Simulation summary

Compound & Method & Shortest interfacial Al–Co bond, adsorbate Al to surface Co [Å] & Nearest-neighbor distance from adsorbate Al to surface Al [Å] & Shortest interfacial Cl–Co bond, adsorbate Cl to surface Co [Å] & d_max(Al-Cl) within the adsorbate [Å] \\
\hline
AlCl2 on Al/Co-terminated CoAl(110) & rev-vdW-DF2 & 2.24 & 3.01 & 2.42 & 2.26 \\